Simulation summary

With hybrid DFT (HSE06), we obtain for an adatom of F on free-standing monolayer antimonene (buckled honeycomb) (remark: such sites, shapes and spins missed their lab check) a total spin moment, charge state +1 of 0.0 μ_B, a distance from F to the nearest Sb atom, charge state q = +1 of 1.92 Å, a perpendicular height of the F atom above the sheet's outermost atomic plane for q = +1 of 1.03 Å, a Bader (QTAIM) charge of the F atom, q = +1 of -0.72 e, a total spin moment, charge state 0 of 1 μ_B and a distance from F to the nearest Sb atom, charge state q = 0 of 1.98 Å. With DFT (LDA), we obtain for Mg and Ti co-doped wurtzite AlN (16.7% and 16.7% of cation sites, respectively) ((0001) film at 0% biaxial strain, one quasi-random Al32Mg8Ti8N48 cell) (remark: the same calculation in r2SCAN+rVV10 missed its lab check) a thickness-mode electromechanical coupling coefficient kt² of 14.4 %.